DFT results

According to PBEsol, SrSb2SnO6 (R3) (remark: doubtful) has a lattice constant c of 16.24 Å.

According to r²SCAN, ThSi2-type YSi2 (I41/amd) (-3% uniaxial strain along [100]) has a lattice constant c of 14.78 Å, a volumetric mass density of 4.211 g/cm³, a mean distance to the closest neighbouring atom of 2.574 Å, a smallest first-neighbour distance of silicon of 2.345 Å, a longest Si bond length in the first coordination shell of 2.416 Å and a mean strain normal to the load axis of 1.240 %. Experiment gives unstrained YSi2 (alpha-ThSi2 type, I41/amd) a = 4.04, c = 13.42 Å. Experiment gives unstrained YSi2 (tetragonal, I41/amd) a density of 4.39 g/cm³ (theoretical density).

According to r²SCAN, GaGeO3 (P-31m) (-3.6% [11-20] uniaxial strain) has a lattice constant c of 5.900 Å, a volumetric mass density of 5.160 g/cm³, a mean distance to the closest neighbouring atom of 1.808 Å, a smallest first-neighbour distance of oxygen of 1.772 Å, a longest O bond length in the first coordination shell of 1.985 Å and a mean strain normal to the load axis of 1.110 %.

At the HSE06 level, Cs4ZnSb2 (R-3m) (remark: doubtful: two programs disagree under PBEsol) shows a lattice constant c of 30.46 Å.